DFT results

Calculations on Cu2InGaO4 (space group P-3m1) with PBE yield a calculated band gap of 0.50 eV.
With PBE, we obtain for HfBrCl (space group P4/nmm) a lowest zone-center optical phonon frequency (negative if imaginary) of -71.91 cm-1.
Calculations on InGaAl2O6 (space group Cm) (+3% biaxial strain in the (100) plane) with PBE yield a cell length a of 12.12 Å, a cell length b of 3.188 Å, a lattice constant c of 6.128 Å, a ρ of 4.849 g/cc, a mean distance to the closest neighbouring atom of 1.881 Å and a minimum first-shell coordination distance d_min of O of 1.794 Å.
With LDA, we obtain for Sc2Ge3Se6 (space group R3m) a ΔE_f of -0.89 eV per atom.
With PET-OMat-S (machine-learned potential), we obtain for ZnSiS3 (space group R3c) (uniaxial strain ∥ [0001]: +2%) an E_strain of 2.356 meV atom⁻¹ and a uniaxial normal stress (compression negative) of 2.124 GPa.
With PBEsol, we obtain for Ga2ScAlO6 (space group R3) (ordered R3 structure with 88% unlike-atom pairs) a ρ of 5.166 g/cc, a mean distance to the closest neighbouring atom of 1.923 Å, a cell length a of 5.021 Å and a lattice constant c of 27.16 Å.
Calculations on RhHgPb4 (space group I422) (+1.5% uniaxial strain along [100]) with r2SCAN yield a density of states within about 0.2 eV of the Fermi energy of 0.556 states/eV per atom, an E_strain of 0.669 meV atom⁻¹ and a uniaxial normal stress (compression negative) of 0.580 GPa.
Calculations on PdPtS4O10 (space group P-1) with HSE06@PBE yield a calculated E_g^dir of 2.045 eV.